HSE gives a Ni<sub>2</sub>Sc<sub>3</sub>Mg(110) slab (space group P4/mmm, No. 123) (thickness t = 6.7 Å) (remark: doubtful: it includes the strain energy of another functional's geometry) a surface formation energy of 1.21 J m⁻².

rev-vdW-DF2 predicts that substitutional scandium (14-fold site) in omega-phase Ti (1 in every 36 substituted) has a near-Fermi-level density of states (DOS, window half-width ≈ 0.4 eV) of 1.158 states/eV per atom.

HSE06+D3(BJ) predicts that a neutral vacancy on the tellurium sublattice (site 3 of 4) in TiZr<sub>3</sub>Te<sub>8</sub> (space group C2/m, No. 12) (simulation box of 24 atoms) has a near-Fermi-level density of states (DOS, window half-width ≈ 0.4 eV) of 0.226 states/eV per atom.

GGA-PBEsol predicts that a neutral Sb vacancy in Al4As3Sb (space group Amm2) (48-atom cell, from the pure elements) has a defect formation energy of 2.69 eV.

HSE gives a neutral vacancy on the fluorine sublattice (site 1 of 3) in Cu<sub>4</sub>AgF<sub>8</sub> (space group C2/m, No. 12) (vs. pure elements, 26 atoms/cell) (remark: doubtful: it includes the strain energy of another functional's geometry) a defect formation energy of 2.84 eV.

GGA-PBEsol predicts that an AlRhCa<sub>2</sub>(11-20) slab (space group R3m, No. 160) (thickness t = 6.3 Å) has a surface formation energy of 0.93 J m⁻².

EV93 predicts that rhenium replacing silicon (site 2 of 3) in orthorhombic BaSi<sub>2</sub> (1 in every 16 substituted) (remark: doubtful: the moment doesn't fit the electron count, so bands are partly filled on this k-mesh) has a total spin moment per cell of 1.383 Bohr magnetons and a highest spin moment of any atom of 0.956 Bohr magnetons.

HSE predicts that AlCoLa (space group Pbcm, No. 57) has a calculated band gap E<sub>g</sub> of 0.00 eV.